{"formula": "silicon-rich amorphous SiN:H network in which H makes up 13% of the atoms (Si₅₂N₅₆H₁₆ cell)", "case": "reaction Si-Si + H2O → Si-OH + H-Si of one molecule with one Si-Si bond, at one 2.26 Å bond picked for a low transition state, with the attacked Si bonded to 3 N and 1 Si, and the leaving Si to 3 N and 1 Si at angles of 96°, 109° and 122° to the bond, at the transition state", "xc": "r2SCAN+rVV10", "remark": "the glass is a bond-switching model; the highest of 2 saddles", "partial charge of the attacked silicon from Bader analysis [e]": 2.98, "AIM charge on the departing silicon atom [e]": 2.09, "atoms-in-molecules (AIM) net charge of the molecule's oxygen [e]": -1.42, "net Bader charge on the transferring H [e]": 0.17}
{"formula": "vitreous SiO₂", "case": "reaction Si-O + HF → Si-F + H-O of one molecule with one Si-O bond, in the transition-state structure for one 1.62 Å bond of the attacked SiO4 unit, selected for a low-energy TS, the leaving O bridging 2 Si at an angle of 128°", "xc": "r2SCAN+rVV10", "remark": "a learned potential made the glass; the highest of 2 saddles", "partial charge of the attacked silicon from Bader analysis [e]": 3.27, "AIM charge on the departing oxygen atom [e]": -1.56, "atoms-in-molecules (AIM) net charge of the molecule's fluorine [e]": -0.79, "net Bader charge on the transferring H [e]": 0.69}
{"formula": "non-crystalline silicon oxycarbide containing 9 atom % C but no H (simulation cell Si₄₂C₁₀O₆₄)", "case": "reaction Si-C + NH3 → Si-NH2 + H-C of one molecule with one Si-C bond, at one 1.97 Å bond picked as typical, with the attacked Si bonded to 3 O and 1 C, and the leaving C to 4 Si at angles of 100°, 110° and 111° to the bond, in the product", "xc": "r2SCAN+rVV10", "remark": "the glass is a bond-switching model; other bonds change too", "partial charge of the attacked silicon from Bader analysis [e]": 3.20, "AIM charge on the departing carbon atom [e]": -2.17, "atoms-in-molecules (AIM) net charge of the molecule's nitrogen [e]": -1.76, "net Bader charge on the transferring H [e]": 0.08}
{"formula": "organosilicate glass (SiCOH) with two methyl groups to three Si (modelled as Si27C18O45H54)", "case": "reaction Si-O + H2 → Si-H + H-O of one molecule with one Si-O bond, at one 1.64 Å bond picked as typical, with the attacked Si bonded to 3 O and 1 C, and the leaving O to 2 Si at an angle of 138° to the bond, in the product", "xc": "r2SCAN+rVV10", "remark": "the glass is a bond-switching model", "partial charge of the attacked silicon from Bader analysis [e]": 3.02, "AIM charge on the departing oxygen atom [e]": -1.46, "net Bader charge on the reacting molecule's attacking H [e]": -0.69, "net Bader charge on the transferring H [e]": 0.64}
{"formula": "amorphous SiBCN containing 8 atomic percent hydrogen (modeled as Si₂₈B₂₄N₅₄C₈H₁₀)", "case": "reaction Si-C + H2O → Si-OH + H-C of one molecule with one Si-C bond, at one 1.82 Å bond picked for a low transition state, with the attacked Si bonded to 3 N and 1 C, and the leaving C to 1 B and 2 Si at angles of 106° and 133° to the bond, with the molecule beside it, before it reacts", "xc": "r2SCAN+rVV10", "remark": "the glass is a bond-switching model; other bonds change too", "partial charge of the attacked silicon from Bader analysis [e]": 3.04, "AIM charge on the departing carbon atom [e]": -2.58, "atoms-in-molecules (AIM) net charge of the molecule's oxygen [e]": -1.28, "net Bader charge on the transferring H [e]": 0.62}
{"formula": "organosilicate glass (SiCOH) with one methyl group to each Si (modelled as Si22C22O33H66)", "case": "reaction Si-O + HCl → Si-Cl + H-O of one molecule with one Si-O bond, at one 1.63 Å bond picked as typical, with the attacked Si bonded to 3 O and 1 C, and the leaving O to 2 Si at an angle of 145° to the bond, before the molecule comes", "xc": "r2SCAN+rVV10", "remark": "the glass is a bond-switching model", "partial charge of the attacked silicon from Bader analysis [e]": 3.16, "AIM charge on the departing oxygen atom [e]": -1.64}
{"formula": "amorphous hydrogenated silicon carbonitride (a-SiCN:H) containing 39 at.% hydrogen (Si₃₆N₂₂C₂₈H₅₄ model)", "case": "reaction Si-CH3 + NH3 → Si-NH2 + CH4 of one molecule with one Si-CH3 bond, product geometry after breaking one typical 1.87 Å bond that joined the target Si (neighbors: 2 N, 2 C) to the leaving C (neighbors: 3 H, 1 Si, angles to this bond 107°, 111° and 115°)", "xc": "r2SCAN+rVV10", "remark": "the glass is a bond-switching model", "partial charge of the attacked silicon from Bader analysis [e]": 2.99, "atoms-in-molecules (AIM) net charge of the molecule's nitrogen [e]": -1.64}
{"formula": "carbon-bridged OSG (SiCOH) with bridging CH₂:O = 1:3 (model Si₃₂C₁₆O₄₈H₃₂)", "case": "reaction Si-C + H2 → Si-H + H-C of one molecule with one Si-C bond, at one 1.87 Å bond picked for a low product, with the attacked Si bonded to 2 O and 2 C, and the leaving C to 2 H and 2 Si at angles of 107°, 111° and 116° to the bond, in the product", "xc": "r2SCAN+rVV10", "remark": "the glass is a bond-switching model", "partial charge of the attacked silicon from Bader analysis [e]": 3.01, "AIM charge on the departing carbon atom [e]": -0.82, "net Bader charge on the reacting molecule's attacking H [e]": -0.68, "net Bader charge on the transferring H [e]": 0.03}